We ran r2SCAN shifted to the HSE06 gap on monoclinic Pb8O13As2 (space group #12) and found that its long-wavelength refractive index is 2.19, its high-frequency dielectric constant is 4.78, its real part of the complex refractive index at 589 nm is 2.28, its Δn (long-wavelength limit) is 0.034, its optical anisotropy Δn (589 nm) is 0.044 and its Abbe number Vd is 16.
We ran r2SCAN shifted to the HSE06 gap on orthorhombic AgYSrSeS2 (space group #63) and found that its long-wavelength refractive index is 2.43, its high-frequency dielectric constant is 5.92, its real part of the complex refractive index at 589 nm is 2.59, its Δn (long-wavelength limit) is 0.040, its optical anisotropy Δn (589 nm) is 0.051 and its photon energy hν at the 1 per micron onset of direct absorption is 2.73 eV.
We ran r2SCAN+rVV10 shifted to the HSE06 gap on Ca2SeCl2 (space group R-3m) and found that its long-wavelength refractive index is 1.89, its high-frequency dielectric constant is 3.56, its real part of the complex refractive index at 589 nm is 1.94, its Δn (long-wavelength limit) is 0.041, its optical anisotropy Δn (589 nm) is 0.049 and its Abbe number Vd is 26.
We ran r2SCAN shifted to the HSE06 gap + SOC on NH4PbI3 (space group Pnma) and found that its long-wavelength refractive index is 2.30, its high-frequency dielectric constant is 5.28, its real part of the complex refractive index at 589 nm is 2.55, its Δn (long-wavelength limit) is 0.072, its optical anisotropy Δn (589 nm) is 0.114 and its photon energy hν at the 1 per micron onset of direct absorption is 2.48 eV.
We ran r2SCAN+U shifted to the HSE06 gap on monoclinic MnCuBi2O6 (space group #5) and found that its long-wavelength refractive index is 2.69, its high-frequency dielectric constant is 7.21, its real part of the complex refractive index at 589 nm is 2.96, its Δn (long-wavelength limit) is 0.182, its optical anisotropy Δn (589 nm) is 0.325 and its photon energy hν at the 1 per micron onset of direct absorption is 2.42 eV.
We ran r2SCAN shifted to the HSE06 gap on AuAlS2 (space group P63/mmc) and found that its long-wavelength refractive index is 2.63, its high-frequency dielectric constant is 6.90, its real part of the complex refractive index at 589 nm is 2.80, its Δn (long-wavelength limit) is 0.287, its optical anisotropy Δn (589 nm) is 0.268 and its photon energy hν at the 1 per micron onset of direct absorption is 2.91 eV.
When monoclinic PtSr2K3O6 (space group #12) is calculated with r2SCAN shifted to the HSE06 gap, the long-wavelength refractive index is 2.43, the high-frequency dielectric constant is 5.88, the real part of the complex refractive index at 589 nm is 1.64, the Δn (long-wavelength limit) is 0.787, the optical anisotropy Δn (589 nm) is 0.665 and the photon energy hν at the 1 per micron onset of direct absorption is 1.27 eV.
We ran r2SCAN shifted to the HSE06 gap on triclinic Er4Te4O26S4 (space group #2) and found that its long-wavelength refractive index is 1.77, its high-frequency dielectric constant is 3.14, its real part of the complex refractive index at 589 nm is 1.80, its Δn (long-wavelength limit) is 0.090, its optical anisotropy Δn (589 nm) is 0.102 and its Abbe number Vd is 41.
We ran r2SCAN+rVV10 shifted to the HSE06 gap on monoclinic bismuth sulfide (space group #12) and found that its long-wavelength refractive index is 3.31, its high-frequency dielectric constant is 10.9, its real part of the complex refractive index at 589 nm is 4.04, its Δn (long-wavelength limit) is 0.273, its optical anisotropy Δn (589 nm) is 0.405 and its photon energy hν at the 1 per micron onset of direct absorption is 1.90 eV. Experiment gives Bi2S3 (orthorhombic, Pnma) an electronic permittivity of 10.9.
We ran r2SCAN+U+rVV10 shifted to the HSE06 gap on orthorhombic vanadium tetrafluoride (space group #65) and found that its long-wavelength refractive index is 1.67, its high-frequency dielectric constant is 2.78, its real part of the complex refractive index at 589 nm is 1.69, its Δn (long-wavelength limit) is 0.349, its optical anisotropy Δn (589 nm) is 0.377 and its Abbe number Vd is 37.
When monoclinic calcium hexafluorotitanate (space group #12) is calculated with r2SCAN shifted to the HSE06 gap, the long-wavelength refractive index is 1.45, the high-frequency dielectric constant is 2.09, the real part of the complex refractive index at 589 nm is 1.46, the Δn (long-wavelength limit) is 0.000, the optical anisotropy Δn (589 nm) is 0.000 and the Abbe number Vd is 51.
We ran r2SCAN shifted to the HSE06 gap on orthorhombic ReMg3N4 (space group #31) and found that its long-wavelength refractive index is 3.21, its high-frequency dielectric constant is 10.3, its real part of the complex refractive index at 589 nm is 1.63, its Δn (long-wavelength limit) is 0.275, its optical anisotropy Δn (589 nm) is 0.571 and its photon energy hν at the 1 per micron onset of direct absorption is 1.08 eV.